α-phase Al2O3(0001) surface after hydroxylation, with an areal density of bridging OH of 15.3 nm⁻², reaction O-H* + CoCp(CO)2 → O-Co(CO)2* + CpH (first ligand exchange), 1.37 nm² surface cell by rev-vdW-DF2//r2SCAN+rVV10 (remark: not checked against measurements; other bonds change too) → E(separated products) − E(separated reactants) 0.73 eV
amorphous mixed oxide of indium, gallium and zinc in the atomic proportions 1:2:1, O atom (bonded to 2 In and 2 Zn; 3.68 Å from the defect) at interstitial H (charge -1; as a hydroxyl; nearest metals Ga at 2.3 Å, Ga at 2.4 Å, In at 2.5 Å, Ga at 2.6 Å and In at 2.9 Å) by DFT (r2SCAN) (remark: not checked against measurements; a learned potential made the glass; metals trap two of the electrons, and in HSE06 such forms are almost never as stable as charge +1; includes a lasting rearrangement of the glass; without the cell's charged background, about 0.2 eV higher per unit of positive charge; with the core hole its sign may differ) → initial-state O 1s binding energy relative to the average for oxygen in the defect-free film -0.30 eV, defect-induced initial-state shift in the O 1s binding energy of the same atom -0.04 eV
Ge(111), with one H on each top Ge atom, etch step (*Ge)GeF3 + F2(g) → *GeF + GeF4(g) (F2 breaking the last Ge-Ge back bond; once the site has reacted with 2 HF), 1.25 nm² cell by r2SCAN+rVV10 (remark: may include the relief of strain in an etched pit) → product Ge-F bond length (new bond) 1.79 Å
Sn substitution for Si at the (011) TB in MnP-type NiSi, 1 solute atom per 0.66 nm² by DFT (r2SCAN) (remark: not checked against measurements) → solute-induced change in the work of separation per solute atom in the Rice-Wang model, lowest-energy site on either fracture surface (negative = embrittling) -1.55 eV, segregation-induced change in ideal work of fracture per unit area, solute at its most stable site on either fracture surface -0.37 J m-2, FS segregation energy of the solute from a substitutional site in bulk NiSi, minimum-energy site on either fracture surface (negative = bound) -1.69 eV
zinc-blende aluminium phosphide (F-43m, no. 216), Al-site Cr, q = +1, S = 2/2, without phonon–carrier scattering, n_def = 1×10²⁰ cm⁻³ by PBEsol (partly with r2SCAN force constants) + T-matrix and Boltzmann transport (remark: the same calculation in r2SCAN missed its lab check on dopants that give free carriers; the defect's scattering is probably a little low; leaves out scattering by the defect's spin or reorientation) → relative reduction in κph (300 K) 32 %, increase in thermal resistivity at 300 K 5.6 m K/kW
initially clean Al(110) with 1.1 O atoms added per nm², recoil ejection of O from the surface, momentum imparted along the outward normal to the topmost atom, O, held to the surface by 3 O-Al bonds, 0.90 nm² surface cell at 0 K by PBEsol on r2SCAN geometries (remark: the same calculation in r2SCAN missed its lab check on differences between elements' cohesive energies) → unrelaxed binding energy of O (cost of removal as a neutral atom, all atoms fixed) 7.50 eV
a free-standing (111) film of 6 cation layers cut from monoclinic (P21/c) HfO2, bare, doped with 1 Al for Hf and 1 interstitial H per 49 Å² cell, dopants in the second cation layer by r2SCAN+rVV10 (remark: not checked against measurements) → ECN_av(Al) 4.0, avg. bond length (Al) 1.783 Å, average Bader charge on the aluminum atoms 2.48 e, nearest Al–H separation 2.54 Å, average change in bond vectors far from the dopants 0.04 Å
SiO2/4H-SiC(1-100) stack, Si atom (bonded to 2 O at 1.64 to 1.66 Å, 1 C at 1.97 Å and 1 Si at 2.48 Å; 1.4 Å from the defect's centre; 1.6 Å into the amorphous SiO2 from the interface) at an O vacancy (charge 0; 2.6 Å into the amorphous SiO2 from the interface) in a stack by r2SCAN ΔSCF on HSE06 geometries (remark: atoms' shifts narrowly missed their lab check; one small model of the interface; the frozen core made Si's shifts 12% too large in test molecules) → defect-induced shift in the Si 2p binding energy of the same atom -0.53 eV
a-In-Zn-O (cation ratio In:Zn = 1:3), Zn atom (bonded to 4 O; 3.52 Å from the defect) (the lower in coupling of 2 such) at interstitial H (charge -1; as a hydroxyl; nearest metals Zn at 2.2 Å, Zn at 2.4 Å, Zn at 2.5 Å, Zn at 2.5 Å and Zn at 2.6 Å) by DFT (r2SCAN) (remark: such values missed their lab check; a learned potential made the glass; it may ionize in a larger cell; metals trap two of the electrons, and in HSE06 such forms are almost never as stable as charge +1) → ⁶⁷Zn quadrupolar coupling constant C_Q -25.9 MHz, electric-field-gradient (EFG) asymmetry η 0.70
a-Ga-Zn-O (cation ratio Ga:Zn = 1:5), O atom (neighbours Ga at 1.86 Å (which has 4 O), Zn at 1.99 Å (4 O), Zn at 1.99 Å (2 O), Zn at 2.14 Å (5 O); 3.02 Å from the defect) at an O vacancy holding one H (charge 0; as H on metal; the missing O was bonded to 2 Ga and 1 Zn; nearest metals Ga at 1.7 Å, Zn at 2.0 Å, Ga at 2.9 Å, Zn at 3.0 Å and Zn at 3.3 Å) by HSE06 on r2SCAN geometries (remark: not checked against measurements; a learned potential made the glass; it may ionize in a larger cell; this form is never the stable one in HSE06) → isotropic component of the ¹⁷O hyperfine tensor -74.2 MHz, ¹⁷O HFC tensor principal value of least magnitude -67.8 MHz, principal ¹⁷O HFCC (middle in magnitude) -68.2 MHz, ¹⁷O HFC tensor principal value of greatest magnitude -86.7 MHz
gas-phase reaction of WOCl4 with CH3C(O)OH giving WO(CH3C(O)O)Cl3 and HCl by PW6B95-D3(BJ)//ωB97X-D3(BJ) (remark: the same calculation in ωB97M-V missed its lab check on transition metals' reaction enthalpies) → 298 K reaction enthalpy -15.8 kJ/mol
Ta5N6 (P6_3/mcm, no. 193), Si interstitial by RPBE on r2SCAN geometries (remark: not checked against measurements) → heat of solution of Si from bulk silicon 3.10 eV
antiferrodistortive strontium titanium oxide, Ti-site Ir, charge +2, spin 3/2, about C1 symmetry, nucleus: O with 1 Ir at 1.89 Å, 1 Ti at 2.12 Å and 2 Sr at 2.67 to 2.77 Å, 1.89 Å from the atom with the most spin, mean of 2 alike by hybrid DFT (HSE06) (remark: some of the distortion may be the host's own) → ¹⁷O hyperfine coupling (Axx + Ayy + Azz)/3 -5.51 MHz, ¹⁷O dipolar hyperfine coupling T (A∥ = a_iso + 2T) 6.40 MHz, ¹⁷O quadrupolar coupling constant CQ -5.24 MHz, EFG asymmetry (Vxx − Vyy)/Vzz 0.02, spin-up minus spin-down electron count in the atom's Voronoi cell 0.223 electrons, s contribution to the site's PAW-sphere spin magnetisation 0.003 electrons
nickel disilicide (Fm-3m, no. 225), Pd impurity, rich limits from the elemental reference phases or the onset of spontaneous vacancy formation, neglecting secondary compound phases by optB86b-vdW on r2SCAN geometries (remark: not checked against measurements) → equilibrium Ea for interstitial diffusion from the ground-state site, Ni-rich 4.25 eV, equilibrium Ea for interstitial diffusion from the ground-state site, Si-rich 3.76 eV
CH3C5H5* → CH3C5H4* + H* on Ir(100), MeCpH: 1-methylcyclopentadiene by r2SCAN+rVV10//rev-vdW-DF2 (remark: the same calculation in rev-vdW-DF2 missed its lab check) → activation barrier relative to the adsorbed reactant 0.27 eV, transition-state energy relative to the gas-phase reactant -3.23 eV
HNMe2 adsorbed on InP(100)-(2×2), ending in P dimers with one H each, molecular adsorption, coverage 0.72 nm⁻² by r2SCAN+rVV10 (remark: not checked against measurements) → E_slab+ads − E_slab − E_ads,free -0.66 eV